First-principles data

| formula | symmetry | functional | result |
|---|---|---|---|
| MgSnO₃ | I4/mcm | r2SCAN shifted to the HSE06 gap | n(0) 1.88; ε_inf 3.54; RI at 589 nm 1.92; optical birefringence (λ → ∞) 0.005; 589 nm birefringence 0.016; ν_d 29 |
| HgBeS2 | Pmn21 | r2SCAN shifted to the HSE06 gap | n(0) 2.53; ε_inf 6.42; RI at 589 nm 2.77; optical birefringence (λ → ∞) 0.228; 589 nm birefringence 0.184; direct absorption edge (α = 1 μm⁻¹) 2.22 eV |